First-principles data

With r²SCAN, we obtain for Pd2HfSc (space group Fm-3m) a position of the reflectivity dip of 440 nm and a reflectance at the dip of 17 %. With r²SCAN, we obtain for Rh3ZrHf2 (space group P-3m1) a position of the reflectivity dip of 400 nm and a reflectance at the dip of 36 %. Calculations on Cu6CaO8 (space group Fm-3m) with r²SCAN yield a position of the reflectivity dip of 530 nm and a reflectance at the dip of 19 %. Calculations on Co7Fe (space group Fmmm) with r²SCAN yield a position of the reflectivity dip of 440 nm and a reflectance at the dip of 53 %. Calculations on BiSc5 (space group Cmmm) with r²SCAN yield a position of the reflectivity dip of 500 nm and a reflectance at the dip of 41 %. Calculations on AlZn4Ag5 (space group P4/mmm) with r²SCAN yield a position of the reflectivity dip of 630 nm and a reflectance at the dip of 59 %. With r²SCAN, we obtain for Al6Cu6Mg (space group Immm) a position of the reflectivity dip of 610 nm and a reflectance at the dip of 62 %. With r²SCAN, we obtain for Mg2CoGe (space group P63/mmc) a position of the reflectivity dip of 480 nm and a reflectance at the dip of 41 %. With r²SCAN, we obtain for NiPS (space group P2_1/c) a position of the reflectivity dip of 400 nm and a reflectance at the dip of 41 %. With r²SCAN, we obtain for Cu3Se8 (space group R-3) a position of the reflectivity dip of 610 nm and a reflectance at the dip of 21 %. With r²SCAN, we obtain for InPd2Y3 (space group P4/mmm) a position of the reflectivity dip of 650 nm and a reflectance at the dip of 47 %. Calculations on GaPdMgSc (space group F-43m) with r²SCAN yield a position of the reflectivity dip of 460 nm and a reflectance at the dip of 27 %. Calculations on Al3Pt4PdLa2 (space group P-4m2) with r²SCAN yield a position of the reflectivity dip of 500 nm and a reflectance at the dip of 43 %. Calculations on Al3Mg3Sc2 (space group Pm) with r²SCAN yield a position of the reflectivity dip of 420 nm and a reflectance at the dip of 52 %. With r²SCAN, we obtain for Ga3Ir2Mg (space group Cmmm) a position of the reflectivity dip of 440 nm and a reflectance at the dip of 25 %. With r2SCAN+rVV10, we obtain for Y4AuTe2Se (space group P2/m) a position of the reflectivity dip of 390 nm and a reflectance at the dip of 26 %. With r2SCAN+U, we obtain for NiPrO3 (space group R-3c) a position of the reflectivity dip of 480 nm and a reflectance at the dip of 11 %. Calculations on RuZrSc4 (space group P4/mmm) with r²SCAN yield a position of the reflectivity dip of 510 nm and a reflectance at the dip of 43 %. Calculations on AlRu5Zr2B2 (space group P4/mbm) with r²SCAN yield a position of the reflectivity dip of 740 nm and a reflectance at the dip of 44 %. Calculations on Zn5Rh6Ti (space group Cmmm) with r²SCAN yield a position of the reflectivity dip of 570 nm and a reflectance at the dip of 51 %. Calculations on NiZrSiP (space group P4/nmm) with r²SCAN yield a position of the reflectivity dip of 520 nm and a reflectance at the dip of 44 %. Calculations on inverse perovskite InSc3C with r²SCAN yield a position of the reflectivity dip of 700 nm and a reflectance at the dip of 41 %. Calculations on In2ScY (space group P4/mmm) with r²SCAN yield a position of the reflectivity dip of 670 nm and a reflectance at the dip of 47 %. With r2SCAN+rVV10, we obtain for Bi3Cs2 (space group Fmmm) a position of the reflectivity dip of 480 nm and a reflectance at the dip of 30 %.